Computed values

When In2AgPSe2 (space group I-4m2, #119) is calculated with r2SCAN+rVV10, the κ_L along a at 300 K (BTE, r2SCAN) is 1.54 W/(m·K), the lattice thermal conductivity along the b axis at 300 K (BTE, r2SCAN) is 1.54 W/(m·K), the r2SCAN BTE lattice thermal conductivity along c at 300 K is 0.57 W/(m·K), the MFP below which phonons contribute 50% of κ_lat at 300 K (r²SCAN, BTE) is 7.1 nm, the κ_L (avg., isotopically pure, 300 K, r2SCAN-BTE) is 1.22 W/(m·K) and the relative weight of four-phonon processes in the scattering of heat-conducting phonons at 300 K (r2SCAN Boltzmann transport) is 40.6 %. We ran DFT-r2SCAN on ordered MgSe0.5S0.5 (space group R3m, #160) and found that its κ_L along a at 300 K (BTE, r2SCAN) is 22.38 W/(m·K), its lattice thermal conductivity along the b axis at 300 K (BTE, r2SCAN) is 22.38 W/(m·K), its r2SCAN BTE lattice thermal conductivity along c at 300 K is 15.02 W/(m·K), its MFP below which phonons contribute 50% of κ_lat at 300 K (r²SCAN, BTE) is 76.8 nm, its κ_L (avg., isotopically pure, 300 K, r2SCAN-BTE) is 21.35 W/(m·K) and its relative weight of four-phonon processes in the scattering of heat-conducting phonons at 300 K (r2SCAN Boltzmann transport) is 10.7 %.